First-principles data

HSE gives ScSbO$_{3}$ [R$\bar{3}$] a calculated bandgap energy of 3.98 eV.
HSE gives BP [P6$_{3}$mc] a calculated bandgap energy of 2.04 eV. In the lab, BP (phase not stated) shows a band gap of 2.1 eV (indirect, approximate).
HSEsol predicts that CdSiAs2 [Pmc21] has a calculated bandgap energy of 0.45 eV. In experiments on CdSiAs2 (chalcopyrite, I-42d), the band gap is 1.6 eV (298 K).
HSE gives ordered Mg$_{0.8}$Zn$_{0.2}$Se [R3m] a calculated bandgap energy of 3.05 eV.
DD-r2SCANH with spin-orbit coupling predicts that Zn2Ge3O8 [P4332] has a calculated bandgap energy of 5.93 eV.
r2SCANh gives Ge$_{5}$Si [C222$_{1}$] a calculated bandgap energy of 1.22 eV.
HSE gives Zr$_{4}$Ni$_{4}$Cu$_{3}$In$_{3}$Sn [R3m] a calculated bandgap energy of 0.00 eV.
HSE gives ordered In$_{0.25}$Al$_{0.75}$As [R3m] a calculated bandgap energy of 1.66 eV.
HSE gives CrN2 [P63/mmc] a calculated bandgap energy of 0.72 eV.
r2SCANh predicts that CaBi$_{2}$Te$_{4}$ [R$\bar{3}$m] has a calculated bandgap energy of 1.65 eV.
HSE predicts that Lu3InO6 [R-3] has a calculated bandgap energy of 4.91 eV.
HSE predicts that CeHf$_{3}$O$_{8}$ [P$\bar{1}$] has a calculated bandgap energy of 4.06 eV.
HSE predicts that RaSrGe [Pnma] has a calculated bandgap energy of 0.36 eV.
HSEsol predicts that Sn$_{2}$O$_{3}$ [R$\bar{3}$] has a calculated bandgap energy of 3.38 eV.
r2SCAN+rVV10 gives ordered In$_{0.875}$Al$_{0.125}$P [F$\bar{4}$3m] a calculated bandgap energy of 1.35 eV.
G0W0 with spin-orbit coupling gives Li2W4O8I3Br7 [P-1] a calculated bandgap energy of 1.47 eV.
r2SCAN+U predicts that BeCrB$_{3}$O$_{7}$ [R3m] has a calculated bandgap energy of 3.11 eV.
HSE predicts that CdInPS [R3m] has a calculated bandgap energy of 1.58 eV.
HSE predicts that Cu$_{2}$TiVMo$_{2}$O$_{12}$ [P1] has a calculated bandgap energy of 0.00 eV.
r²SCAN gives Pd$_{5}$Au$_{7}$ [P2/m] a calculated bandgap energy of 0.00 eV.
HSE predicts that LaBiO2Te [Cmcm] has a calculated bandgap energy of 1.58 eV.
HSE predicts that Rb$_{2}$SiO$_{3}$ [P6$_{3}$/m] has a calculated bandgap energy of 3.60 eV.
HSE gives ZnMnO$_{2}$ [Pmn2$_{1}$] a calculated bandgap energy of 1.78 eV.
r²SCAN predicts that Ni$_{2}$Cu$_{3}$Be$_{4}$Ga [P4/mmm] has a calculated bandgap energy of 0.00 eV.